First-principles data

Calculations on an O vacancy with added S near the interface of amorphous La2O3 on amorphous SiO2 (0.5 Å into the amorphous La2O3 from interface 1) with r2SCAN (remark: one site in one model; a metastable level in HSE06; the glass itself may hold the carrier; the same calculation in HSE06 missed its lab check) yield a transition level above valence band of amorphous La2O3 (+1/0) of 0.34 eV.

With BEEF-vdW on rev-vdW-DF2 geometries, we obtain for an ordered monolayer of the thiol C6H5F9S (R-SH → RS* + ½ H2, R = 1H,1H,2H,2H-perfluorohexyl) on bare Al(111) substrate (2.9 molecules per nm², 1 per cell) (remark: not checked against measurements; a thicker slab binds a little more weakly) a reaction energy per molecule (from the uncoated surface and the gas, negative if favourable) of -1.45 eV.

With r2SCAN (VASP), we obtain for substitutional O on the Si site at the (4,4) quadruple Shockley stacking fault on the (0001) plane in SiC (space group P6₃mc, #186) (4H polytype, Zhdanov numbers counted towards the Si face, charge 0, relative to its hexagonal site in the bulk) (remark: not checked against measurements) a site energy (0.9 Å from the fault's middle towards the anion face, in hexagonal stacking) of -0.009 eV, a site energy (1.6 Å from the fault's middle towards the cation face, in cubic stacking) of -0.002 eV, a site energy (3.5 Å from the fault's middle towards the anion face, in cubic stacking) of 0.007 eV, a site energy (4.1 Å from the fault's middle towards the cation face, in cubic stacking) of 0.015 eV and a site energy (13.5 Å from the fault's middle towards the anion face, in cubic stacking) of 0.024 eV.

Calculations on a Zn atom (bonded to 4 O; 2.96 Å from the defect) at an O vacancy with one H 3.9 Å away (charge -1; as H on metal; the missing O was bonded to 1 Ga and 3 Zn; the metals nearest to the vacant site are Zn at 1.5 Å, Zn at 1.6 Å, Zn at 1.8 Å, Zn at 2.0 Å and Zn at 3.3 Å) in amorphous Ga-Zn-O with Ga:Zn = 1:2 with LAK on r2SCAN geometries (remark: such values missed their lab check; a learned potential made the glass; metals trap two of the electrons, and in HSE06 such forms are almost never as stable as charge +1) yield a quadrupole coupling C_Q of ⁶⁷Zn of 20.8 MHz.